Simulation summary

bare InP(110), surface P atom (bonded to H and 3 In; 0.4 Å below the adsorbate-free surface's top heavy atom) beside the adsorbed product of the step H2S → SH* + H* (H2S dissociates at a bond to H), coverage 0.68 per nm² by r2SCAN on r2SCAN+rVV10 geometries (remark: the product may have lower forms) => ground-state q_Bader(P) -0.17 e, net Bader charge of the core-ionized phosphorus atom, core-hole charge included -0.53 e